Simulation summary

Task: estimate the r²SCAN result for α-Sr2VO4 (I4/mmm) (-0.75% biaxial strain in the (110) plane).
Answer: strain component in the direction normal to (110) 0.493 %